Computed values

native oxide of tungsten, modeled as amorphous WO3 with 4.1 OH per nm², reaction O-H* + MoOCl4 → O-MoOCl3* + HCl, 1.46 nm² cell, gas at 10 Pa / transition-state theory on optB88-vdW//r2SCAN+rVV10 (remark: not checked against measurements; one patch of a glass that a learned potential made) / log10 k_des (k_des in s⁻¹) for the gaseous product at 250 °C: 13.0
SiOCH, modeled as methylated amorphous SiO2 with 2.8 Si-CH3 and 1.4 OH per nm², reaction [C4H9O3P]H* + RuCp2 → [C4H9O3P]Ru(C5H5)* + CpH (RuCp2 = bis(cyclopentadienyl)ruthenium) at a full inhibitor layer of butylphosphonic acid (bound by BuPO3H2 + OH* → PC4H10O3* + H2O; 0.7 per nm²), 1.45 nm² cell, gas at 10 Pa / transition-state theory on r2SCAN+rVV10 (remark: not checked against measurements; one patch of a glass that a learned potential made; the slab may have a lower form; with estimated vibrations) / log10 k_des (k_des in s⁻¹) for the gaseous product at 250 °C: 7.5 / decadic logarithm of the reaction probability per incident molecule at 250 °C: -18.1
bare Ru(0001) slab, reaction C6H17N2Si* + NH3 → SiMe2(NMe2)2 + NH2* at a full inhibitor layer of bis(dimethylamino)dimethylsilane (bound by SiMe2(NMe2)2 → SiC6H17N2* + ½ H2; 1.9 per nm²), 1.57 nm² cell, gas at 10 Pa / transition-state theory on r2SCAN+rVV10 (remark: this method missed its lab check on layers' densities and losses; the reference surface relaxed to a lower form) / log10 k_des (k_des in s⁻¹) for the gaseous product at 250 °C: 10.2 / decadic logarithm of the reaction probability per incident molecule at 250 °C: -8.5
bare Mo(110) slab, reaction C2H3O* + H2 → C2H4O + H* at a full inhibitor layer of acetic acid (bound by AcOH → C2H3O* + O* + ½ H2; 3.9 per nm²), 1.54 nm² cell, gas at 10 Pa / transition-state theory on r2SCAN+rVV10 (remark: this method missed its lab check on layers' densities and losses) / log10 k_des (k_des in s⁻¹) for the gaseous product at 250 °C: 4.8 / decadic logarithm of the reaction probability per incident molecule at 250 °C: -8.5
a-HfO2 (6.7 OH/nm²), reaction C2H2N3* + H* → triazole at a full inhibitor layer of 1,2,4-triazole (bound by triazole + OH* → C2H2N3* + H2O; 4.2 per nm²), 1.19 nm² cell / transition-state theory on r2SCAN+rVV10 (remark: this method missed its lab check on layers' densities and losses; one patch of a glass that a learned potential made; other bonds change too) / log10 k_des (k_des in s⁻¹) for the gaseous product at 250 °C: 3.0
a-Al2O3 (7.2 OH/nm²), reaction O-H* + MoO2Cl2 → O-MoO2Cl* + HCl at a full inhibitor layer of acetylacetone (enol) (bound by Hacac + OH* → C5H7O2* + H2O; 3.6 per nm²), 1.11 nm² cell, gas at 10 Pa / transition-state theory on r2SCAN+rVV10 (remark: not checked against measurements; one patch of a glass that a learned potential made; the slab has a lower form; with estimated vibrations) / log10 k_des (k_des in s⁻¹) for the gaseous product at 400 °C: 12.5 / decadic logarithm of the reaction probability per incident molecule at 400 °C: -10.2
a-Ta2O5 (4.7 OH/nm²), reaction O-H* + HfCp2Cl2 → O-Hf(C5H5)2Cl* + HCl (HfCp2Cl2 = dichlorobis(cyclopentadienyl)hafnium), 1.27 nm² cell, gas at 10 Pa / transition-state theory on HSE06-D3(BJ)//r2SCAN+rVV10 (remark: not checked against measurements; one patch of a glass that a learned potential made; the slab has a lower form; with estimated vibrations) / log10 k_des (k_des in s⁻¹) for the gaseous product at 250 °C: 12.9
Si(100)-2×1:H, with a single H on every dimer atom, reaction Si-H* + AcOH → Si-OAc* + H2 (AcOH = acetic acid), 1.18 nm² cell, gas at 10 Pa / transition-state theory on HSE06-D3(BJ)//r2SCAN+rVV10 (remark: not checked against measurements) / log10 k_des (k_des in s⁻¹) for the gaseous product at 250 °C: 12.6
amorphous Si3N4 surface with 4.3 NH2 nm⁻² and 4.3 NH nm⁻², reaction N-H* + MoCl5 → N-MoCl4* + HCl, 1.16 nm² cell, gas at 10 Pa / transition-state theory on HSE06-D3(BJ)//r2SCAN+rVV10 (remark: not checked against measurements; its edge-sharing tetrahedra may be unusually reactive; one patch of a glass that a learned potential made; the adsorbed by-product has given its proton to another atom; the slab has a lower form) / log10 k_des (k_des in s⁻¹) for the gaseous product at 250 °C: 12.6
a-TiO2 (4.1 OH/nm²), reaction Ru(tmm)(CO)3 → Ru(tmm)(CO)2* + CO (Ru(tmm)(CO)3 = tricarbonyl(trimethylenemethane)ruthenium) at a full inhibitor layer of acetic acid (bound by AcOH + OH* → C2H3O2* + H2O; 4.1 per nm²), 1.46 nm² cell, gas at 10 Pa / transition-state theory on optB88-vdW//r2SCAN+rVV10 (remark: not checked against measurements; one patch of a glass that a learned potential made; with estimated vibrations) / log10 k_des (k_des in s⁻¹) for the gaseous product at 250 °C: 12.5
a-Si2N2O surface with 1.7 NH2 nm⁻², 3.4 OH nm⁻² and 3.4 NH nm⁻², reaction O-H* + SiMe3(NMe2) → O-SiMe3* + HNMe2 (SiMe3(NMe2) = (dimethylamino)trimethylsilane), 1.18 nm² cell, gas at 10 Pa / transition-state theory on HSE06-D3(BJ)//r2SCAN+rVV10 (remark: not checked against measurements; its edge-sharing tetrahedra may be unusually reactive; one patch of a glass that a learned potential made; the slab has a lower form) / log10 k_des (k_des in s⁻¹) for the gaseous product at 250 °C: 12.9
bare Cu(111) slab, reaction C2H5O* + H2 → EtOH + H* at a full inhibitor layer of ethanol (bound by EtOH → C2H5O* + ½ H2; 4.7 per nm²), 1.48 nm² cell, gas at 10 Pa / transition-state theory on r2SCAN+rVV10 (remark: this method missed its lab check on layers' densities and losses) / log10 k_des (k_des in s⁻¹) for the gaseous product at 250 °C: 11.1 / decadic logarithm of the reaction probability per incident molecule at 250 °C: -6.6
bare Pt(111), reaction [C5H7O2]* + Ru(tmm)(CO)3 → [C5H7O2]Ru(tmm)(CO)2* + CO (Ru(tmm)(CO)3 = tricarbonyl(trimethylenemethane)ruthenium) at a full inhibitor layer of acetylacetone (enol) (bound by Hacac → C5H7O2* + ½ H2; 2.4 per nm²), 1.67 nm² cell, gas at 10 Pa / transition-state theory on optB88-vdW//r2SCAN+rVV10 (remark: not checked against measurements; with estimated vibrations) / log10 k_des (k_des in s⁻¹) for the gaseous product at 250 °C: 12.9